First-principles data

* amorphous In-Ga oxide (In:Ga = 1:1), Ga atom (bonded to 5 O; 3.86 Å from the defect) at an O vacancy (charge 0; the missing O was bonded to 3 In; nearest metals In at 1.7 Å, In at 1.9 Å, In at 2.6 Å, Ga at 3.4 Å and Ga at 3.5 Å): r2SCAN (remark: not checked against measurements; a learned potential made the glass; with the core hole its sign may differ) initial-state Ga 1s core-level binding energy shift relative to the Ga average in the defect-free film -0.22 eV, Ga 1s binding energy shift in the initial-state approximation, relative to the same atom without the defect 0.09 eV
* unimolecular decomposition POI⁻ → I + PO⁻ in vacuum: ωB97M-V//ωB97X-D3(BJ) (remark: not checked against measurements) reaction energy for dissociation at 0 K 2.93 eV
* a shorted capacitor of tetragonal (P4mm) BaTiO3 (001) between MoO2-ended SrMoO3(001) electrodes, 17 cation planes thick, ending in BaO, cubic perovskite SrMoO3 strained to fit the film, abrupt single-domain model: r²SCAN+rVV10 (remark: this method missed its lab check; carriers spilled into the film in r2SCAN+rVV10, so barriers and fields reflect a pinned band edge, not the interface; includes any change in the interface's bonding) ferroelectric modulation of the electron barrier height (polarisation away from minus towards the electrode) 0.56 eV, thick-film-scaled ΔΦB for electrons (P away from electrode − P toward electrode) 0.80 eV, λ_eff 0.104 Å
* layered perovskite Sr3Ti2O7 (Ruddlesden-Popper) with 1 La and 1 Na in place of Sr for every 2 formula units, lowest arrangement found, stress-free, space group P1, the ideal Ruddlesden-Popper cell's axes a ≤ b, single domain at 0 K and fixed strain: PBEsol (remark: the same calculation in r2SCAN+rVV10 missed its lab check; the cell is polar, so this may be a frozen ferroelectric's response) a-axis relative permittivity between −1 and +1 MV/cm 125, field-induced polarization along a at 1 MV/cm (stiffer sense) 9.69 μC cm⁻², energy stored per unit volume at 1 MV/cm along a, in the less easily polarised sense 4.55 J/cm³, P_ind at 1 MV/cm along the more polarizable of +a and −a 12.18 μC cm⁻², capacitive energy density at an a-axis electric field of 1 MV/cm with the softer polarity 6.03 J/cm³